CuGaPt2 (Pmmm); HSE06; transverse speed of sound in a polycrystal 2.054 km/s; elastic Debye temperature 285.5 K
MoPt2Ta4W (Amm2); PBEsol; lowest optical phonon at the zone centre (negative if imaginary) 61.01 cm⁻¹
RbCO3 (R-3c); TM; formation energy -1.4 eV per atom
monoclinic NiTi; HSE06; density of states within about 0.2 eV of the Fermi level 0.261 states/eV per atom; mean Fermi velocity 4.131 10⁵ m/s
Cr2TaW (Fm-3m); PBEsol+DMFT; largest lasting moment of a d shell in the paramagnet 0.151 μB; largest instantaneous moment of a d shell 1.856 μB; mass enhancement of the quasiparticles 1.171
ClHK2O (P2_1/m); PBEsol+D3(BJ) (remark: doubtful); hole mass (harmonic mean over directions) 3.128 m_e
Ge3SeSnTe3 (Pm), (001)-plane biaxial strain: -1.5%; r²SCAN+rVV10; energy relative to the unstrained cell 3.177 meV/atom; mean in-plane stress, positive in tension -1.224 GPa
AlY2Zn (Imm2); r2SCAN; formation energy -0.4 eV per atom
Al7P4As2Sb (R3m); PET-OMat-S (machine-learned potential) (remark: without LO-TO splitting); highest zone-center phonon frequency 448 cm⁻¹
InPt5 (P-62m); PBEsol; formation energy -0.2 eV per atom
CuSnZr6 (Pm-3); HSE06; formation energy -0.2 eV per atom
HfNiP (P-6m2); HISS+SOC; density of states within about 0.2 eV of the Fermi level 0.402 states/eV per atom; mean Fermi velocity 5.524 10⁵ m/s